{"formula": "beta-Mn-type Al₂Mo₃C", "case": "point defect Cd_Al, substituted fraction x = 1/8", "xc": "HSE06 hybrid DFT", "average DOS within approximately ±0.4 eV of the Fermi level [states/eV per atom]": 0.461}
{"formula": "PtSeTe", "sg": "P3m1, no. 156", "case": "neutral point defect V_Se (site 4 of 4), simulation box of 36 atoms", "xc": "r2SCAN+rVV10", "average DOS within approximately ±0.4 eV of the Fermi level [states/eV per atom]": 0.351}
{"formula": "Ir₃ZrB₄", "sg": "P6₃/m, no. 176", "case": "point defect Hf_Zr, x_Hf = 16.7%", "xc": "AM05", "average DOS within approximately ±0.4 eV of the Fermi level [states/eV per atom]": 0.274}
{"formula": "Al₄InLa₅", "sg": "P4/mmm, no. 123", "case": "point defect Pb_Al (site 2 of 2), substituted fraction x = 1/16", "xc": "HSE06 hybrid DFT", "average DOS within approximately ±0.4 eV of the Fermi level [states/eV per atom]": 0.339}
{"formula": "Ba2Ga3Sn", "sg": "Pmm2", "case": "neutral Sn-on-Ga antisite (next to 2 Ga and 1 Sn), 24-atom cell", "xc": "r2SCAN meta-GGA", "average DOS within approximately ±0.4 eV of the Fermi level [states/eV per atom]": 0.398}
{"formula": "WMn2Ga", "sg": "Fm-3m", "case": "neutral Mn-on-Ga antisite, 32-atom cell", "xc": "DFT (PBEsol)", "average DOS within approximately ±0.4 eV of the Fermi level [states/eV per atom]": 0.835, "degree of spin polarisation around EF [%]": -25.24, "total magnetization of the cell [Bohr magnetons]": 7.84, "max. atomic spin moment ms [Bohr magnetons]": 1.514}
{"formula": "Ti₅ZrHf₂N₈", "sg": "R3m, no. 160", "case": "point defect C_N (site 2 of 8), x_C = 4.17%", "xc": "SOGGA", "average DOS within approximately ±0.4 eV of the Fermi level [states/eV per atom]": 0.376}
{"formula": "Pd₂SrGeP", "sg": "I4mm, no. 107", "xc": "r2SCAN meta-GGA", "average DOS within approximately ±0.4 eV of the Fermi level [states/eV per atom]": 0.449}
{"formula": "Rh₅TiSc₂B₂", "sg": "P4/mbm, no. 127", "case": "point defect Ta_Sc, substituted fraction x = 1/8", "xc": "HSE06 hybrid DFT", "average DOS within approximately ±0.4 eV of the Fermi level [states/eV per atom]": 0.248}
{"formula": "Sn₂Pd", "sg": "Fm3̄m, no. 225", "case": "neutral point defect Sn_Pd, simulation box of 24 atoms", "xc": "HSE06 hybrid DFT", "remark": "doubtful", "average DOS within approximately ±0.4 eV of the Fermi level [states/eV per atom]": 0.425}
{"formula": "Ga4Al2N3As3", "sg": "R3", "xc": "WC", "average DOS within approximately ±0.4 eV of the Fermi level [states/eV per atom]": 0.150}
{"formula": "AgCu3", "sg": "P4/mmm", "case": "Zn substituting for Ag, 12.5% Zn", "xc": "HSE06 hybrid DFT", "average DOS within approximately ±0.4 eV of the Fermi level [states/eV per atom]": 0.228}
{"formula": "InZnCaBa", "sg": "F4̄3m, no. 216", "case": "neutral point defect V_Zn, simulation box of 32 atoms", "xc": "r2SCAN meta-GGA", "average DOS within approximately ±0.4 eV of the Fermi level [states/eV per atom]": 0.720}
{"formula": "Ge₄Si₁₁C", "sg": "Pm, no. 6", "case": "neutral point defect V_Si (site 8 of 11), simulation box of 32 atoms", "xc": "optB86b-vdW", "average DOS within approximately ±0.4 eV of the Fermi level [states/eV per atom]": 0.153}
{"formula": "Ga₆Ti₁₀N", "sg": "P3̄1m, no. 162", "case": "point defect Bi_Ti (site 2 of 3), substituted fraction x = 1/20", "xc": "r2SCAN meta-GGA", "average DOS within approximately ±0.4 eV of the Fermi level [states/eV per atom]": 0.774}
{"formula": "TiTaCr4", "sg": "F-43m", "case": "Nb substituting for Ti, 1 in 4", "xc": "BEEF-vdW", "average DOS within approximately ±0.4 eV of the Fermi level [states/eV per atom]": 0.894}
{"formula": "Zr₂ScMgC", "sg": "P4/mmm, no. 123", "case": "point defect In_Mg, substituted fraction x = 1/8", "xc": "HISS", "average DOS within approximately ±0.4 eV of the Fermi level [states/eV per atom]": 0.357}
{"formula": "ZnTiInScN", "sg": "Pmmm, no. 47", "xc": "DFT-LDA", "average DOS within approximately ±0.4 eV of the Fermi level [states/eV per atom]": 0.666}
{"formula": "InZn₁₂", "sg": "C2/m, no. 12", "xc": "HSE06 hybrid DFT", "average DOS within approximately ±0.4 eV of the Fermi level [states/eV per atom]": 0.293}
{"formula": "ZnIr₃Y₂", "sg": "R3̄m, no. 166", "case": "point defect Mn_Ir, substituted fraction x = 1/12", "xc": "r2SCAN meta-GGA", "average DOS within approximately ±0.4 eV of the Fermi level [states/eV per atom]": 0.663, "degree of spin polarisation around EF [%]": -6.16, "total magnetization of the cell [Bohr magnetons]": 3.771, "max. atomic spin moment ms [Bohr magnetons]": 3.692}
{"formula": "GaZnNi₂Sc₄", "sg": "R3̄m, no. 166", "xc": "DFT (PBEsol)", "average DOS within approximately ±0.4 eV of the Fermi level [states/eV per atom]": 0.742}
{"formula": "Ga₃In₄Ba", "sg": "P4/mmm, no. 123", "xc": "DFT (PBEsol)", "average DOS within approximately ±0.4 eV of the Fermi level [states/eV per atom]": 0.335}
{"formula": "Sr2Au4AlSn3", "sg": "P-4m2", "case": "La substituting for Sr, 1 in 6", "xc": "r2SCAN meta-GGA", "average DOS within approximately ±0.4 eV of the Fermi level [states/eV per atom]": 0.350}
{"formula": "gamma-TiAl", "sg": "P4/mmm", "case": "As substituting for Al, 4.17% As", "xc": "OFR2", "average DOS within approximately ±0.4 eV of the Fermi level [states/eV per atom]": 0.820}
{"formula": "ZrHf₇N₈", "sg": "P1̄, no. 2", "case": "neutral point defect V_N (site 1 of 4), simulation box of 32 atoms", "xc": "DFT (PBEsol)", "average DOS within approximately ±0.4 eV of the Fermi level [states/eV per atom]": 0.309}
{"formula": "Ti₂ZrHfTe₈", "sg": "C2/m, no. 12", "xc": "r2SCAN+D3(BJ)", "remark": "doubtful", "average DOS within approximately ±0.4 eV of the Fermi level [states/eV per atom]": 0.355}
{"formula": "Tl₂Pd₃Se₂", "sg": "R3̄m, no. 166", "case": "neutral point defect V_Pd, simulation box of 28 atoms", "xc": "DFT (PBEsol)", "average DOS within approximately ±0.4 eV of the Fermi level [states/eV per atom]": 0.487}
{"formula": "AuBa₈N₂", "sg": "P1̄, no. 2", "case": "point defect C_N, substituted fraction x = 1/6", "xc": "DFT (PBEsol)", "average DOS within approximately ±0.4 eV of the Fermi level [states/eV per atom]": 0.923}
{"formula": "Fe₂BaC₂", "sg": "I4/mmm, no. 139", "xc": "SG4", "average DOS within approximately ±0.4 eV of the Fermi level [states/eV per atom]": 0.722}
{"formula": "NbTaGe", "sg": "Pnma, no. 62", "xc": "optB88-vdW", "average DOS within approximately ±0.4 eV of the Fermi level [states/eV per atom]": 0.400}
{"formula": "Y4C5", "sg": "Pbam", "xc": "AM05", "remark": "doubtful: the cell's symmetry or starting geometry may have kept it from a lower structure", "average DOS within approximately ±0.4 eV of the Fermi level [states/eV per atom]": 0.362}
{"formula": "TiCo4Au", "sg": "F-43m", "case": "Pt substituting for Au, 1 in 4", "xc": "MS0", "remark": "doubtful", "average DOS within approximately ±0.4 eV of the Fermi level [states/eV per atom]": 0.809, "degree of spin polarisation around EF [%]": -46.77, "total magnetization of the cell [Bohr magnetons]": 21.74, "max. atomic spin moment ms [Bohr magnetons]": 1.740}